At the harmonic transition-state theory on RPBE//rev-vdW-DF2 level, the reaction Ni(EtCp)2* → Ni(cyclo[C(CHCH3)CHCHCHCH])(EtCp)* + H* on Al-terminated Ni2Al3(10-11) shows a log10(kf/s⁻¹) at 200 °C of 2.3, a log10(kf/s⁻¹) at 300 °C of 4.2, a log10(kf/s⁻¹) at 400 °C of 5.6, a log10 of the reverse rate coefficient in s⁻¹ per surface site at 300 °C, for unit coverages of the reacting species of -13.8 and a log10 of the reaction probability per incident gas molecule at 300 °C of -10.2.
According to harmonic transition-state theory on r2SCAN+rVV10//rev-vdW-DF2, the reaction HCOOH* → HCO* + OH* on Ru(0001) precovered with 1.3 cod per nm² (1.59 nm² cell, cod: 1,5-cyclooctadiene) (remark: the same calculation in rev-vdW-DF2 missed its lab check on clean surfaces' barriers) has a log10(kf/s⁻¹) at 200 °C of 10.9, a log10(kf/s⁻¹) at 300 °C of 11.1, a log10(kf/s⁻¹) at 400 °C of 11.2 and a log10 of the reverse rate coefficient in s⁻¹ per surface site at 300 °C, for unit coverages of the reacting species of 5.8.
According to harmonic transition-state theory on rev-vdW-DF2, the reaction Rh(hfac)(CO)2* → Rh(hfac)(CO)* + CO* on Rh(111) precovered with 15.9 Zn per nm² (1.57 nm² cell, hfac: hexafluoroacetylacetonate) (remark: this method missed its lab check on clean surfaces' barriers; the barrier may be too high, as the path starts above the reactants' lowest state; may be too fast, as any rise to the separated fragments isn't counted) has a log10(kf/s⁻¹) at 200 °C of 4.9, a log10(kf/s⁻¹) at 300 °C of 6.6, a log10(kf/s⁻¹) at 400 °C of 7.8 and a log10 of the reaction probability per incident gas molecule at 300 °C of -3.9.
At the harmonic transition-state theory on rev-vdW-DF2 level, the elementary step MoF₆* → MoF₅* + F* on tetragonal MoSi₂(112) (Si termination) with CH₃ pre-adsorbed at 6.5 per nm² (lateral cell area: 1.24 nm²) (remark: this method missed its lab check on clean surfaces' barriers; the surface itself rearranges; the layer rearranges into a higher form than its reference, and a lower one may exist; the layer has a lower arrangement that the search missed; the saddle has no imaginary mode on a rigid slab; may include a further rebuilding of the surface; the saddle is mainly another motion than the bond's breaking; may be too fast, as any rise to the separated fragments isn't counted) shows a log10(kf/s⁻¹) at 200 °C of 5.6, a log10(kf/s⁻¹) at 300 °C of 6.8 and a log10(kf/s⁻¹) at 400 °C of 7.6.